At the r2SCAN level, an O atom (bonded to 4 In; 3.27 Å from the defect) at an O vacancy holding one H (charge +1; as H on metal; the missing O was bonded to 3 In; nearest metals In at 2.1 Å, In at 2.2 Å, In at 2.3 Å, In at 3.5 Å and In at 3.8 Å) in amorphous In-Ga-Zn oxide (In:Ga:Zn = 10:1:1) (remark: such values missed their lab check; a learned potential made the glass) shows a C_Q (e²qQ/h) of ¹⁷O of 3.17 MHz and an electric field gradient asymmetry parameter of 0.28. At the LAK on r2SCAN geometries level, an O atom (bonded to 2 Ga and 2 Zn at 1.87 to 2.28 Å) in a-InGaZnO (In:Ga:Zn = 2:3:1) (melt-quench model no. 1, without defects) (remark: such values missed their lab check; a learned potential made the glass) shows a C_Q (e²qQ/h) of ¹⁷O of 3.55 MHz. At the LAK on r2SCAN geometries level, an O atom (bonded to 1 In and 2 Ga; 2.78 Å from the defect) at an O vacancy (charge 0; the missing O was bonded to 1 Ga and 3 Zn; nearest metals Ga at 1.5 Å, Zn at 1.5 Å, Zn at 2.6 Å, Zn at 2.7 Å and Ga at 3.6 Å) in amorphous InGaZnO4 (remark: such values missed their lab check; a learned potential made the glass) shows a C_Q (e²qQ/h) of ¹⁷O of 5.07 MHz. At the LAK on r2SCAN geometries level, an O atom (bonded to 3 In and 1 Ga at 1.86 to 2.53 Å) in amorphous In-Ga oxide (In:Ga = 3:1) (defect-free, quenched sample 4) (remark: such values missed their lab check; a learned potential made the glass) shows a C_Q (e²qQ/h) of ¹⁷O of 1.60 MHz. According to HSE06 on r2SCAN geometries, an O atom (bonded to 3 In at 2.11 to 2.22 Å) in amorphous InZnO_x (In/Zn = 1/1) (melt-quench model no. 4, without defects) (remark: such values missed their lab check; a learned potential made the glass) has a C_Q (e²qQ/h) of ¹⁷O of 3.17 MHz. At the r2SCAN level, an O atom (bonded to 3 In and 1 Zn; 3.94 Å from the defect) at an O vacancy holding one H (charge +1; as H on metal; the missing O was bonded to 2 In and 2 Ga; nearest metals Ga at 2.1 Å, In at 2.2 Å, In at 2.2 Å, Ga at 2.4 Å and In at 3.5 Å) in amorphous In-Ga-Zn oxide (In:Ga:Zn = 3:2:1) (remark: such values missed their lab check; a learned potential made the glass) shows a C_Q (e²qQ/h) of ¹⁷O of 1.24 MHz and an electric field gradient asymmetry parameter of 0.85. According to r2SCAN, an O atom (bonded to 3 Ga; 3.08 Å from the defect) (the 3rd highest in coupling of 3 such) at an O vacancy (charge 0; the missing O was bonded to 3 Ga; nearest metals Ga at 1.3 Å, Ga at 1.8 Å, Ga at 1.9 Å, Ga at 3.2 Å and Ga at 3.4 Å) in amorphous Ga2O3 (remark: such values missed their lab check; a learned potential made the glass; includes a lasting rearrangement of the glass) has a C_Q (e²qQ/h) of ¹⁷O of 5.14 MHz and an electric field gradient asymmetry parameter of 0.23. At the r2SCAN level, an O atom (neighbours Ga at 1.90 Å (which has 4 O), Zn at 1.98 Å (4 O), In at 2.13 Å (5 O); 1.72 Å from the defect) at an O vacancy (charge +2; the missing O was bonded to 3 In and 1 Ga; nearest metals Ga at 2.2 Å, In at 2.3 Å, In at 2.4 Å, In at 2.5 Å and Zn at 3.2 Å) in a-InGaZnO (In:Ga:Zn = 3:1:2) (remark: such values missed their lab check; a learned potential made the glass) shows a C_Q (e²qQ/h) of ¹⁷O of 2.33 MHz and an electric field gradient asymmetry parameter of 0.61. At the r2SCAN with semicore states level, an O atom (bonded to 1 In and 2 Ga at 1.82 to 2.12 Å) in a-InGaZnO (In:Ga:Zn = 2:2:1) (melt-quench model no. 5, without defects) (remark: such values missed their lab check; a learned potential made the glass) shows a C_Q (e²qQ/h) of ¹⁷O of 4.46 MHz.